## Ti4AlGeC2 [P-6m2]
AM05 results
calculated electronic band gap: 0.00 eV

## trigonal ordered MoS₀.₅Se₁.₅ [P3̄m1], +1.6% biaxial strain in the (0001) plane, other dimensions held
HSE06@PBE results
calculated electronic band gap: 0.90 eV

## monoclinic BaPI [Cc], +2.4% biaxial strain in the (100) plane, other dimensions held
LDA results
calculated electronic band gap: 0.15 eV

## anti-Ruddlesden-Popper Ba4Sb2O [I4/mmm], +3% uniaxial strain along [110], other dimensions held
PBE results
calculated electronic band gap: 0.70 eV

## orthorhombic ordered W₀.₇₅Mo₀.₂₅O₃ [Pmm2]
HSE06 results
calculated electronic band gap: 1.46 eV

## Si4Ge3Sn [Pm], -1.5% biaxial strain in the (100) plane
GFN1-xTB (tight binding) results
calculated electronic band gap: 0.00 eV

## orthorhombic ordered Sn₀.₂₅Ge₀.₂₅Si₀.₅O₂ [Pmmm], +0.75% shear strain between [100] and [001]
PBEsol results
calculated electronic band gap: 1.76 eV

## cubic Cu₂O (cuprous oxide) [Pn3̄m], +3% uniaxial strain along [111], other dimensions held
HSE06 results
calculated electronic band gap: 1.95 eV
observed: unstrained Cu2O (Pn-3m): band gap = 2.17 eV (300 K, direct)